compound & case & theory & site-projected magnetic moment at the solute, μ$_{solute}$ [Bohr magnetons] & total magnetization change on defect formation [Bohr magnetons] \\
\hline
fcc Ni & substitutional Nb atom & PBEsol & -0.2 & -5.1 \\
alpha-Co & He interstitial, in the lowest form on its migration path & PBEsol & 0.0 & -0.5 \\